DFT results

LDA run on PbPd2O3 (Cmmm) finished: mean atomic volume = 14 Å^3/atom
LDA run on Al3PAs2 (P3m1) (remark: doubtful: it includes the strain energy of another functional's geometry) finished: ΔE_f = -0.5 eV atom⁻¹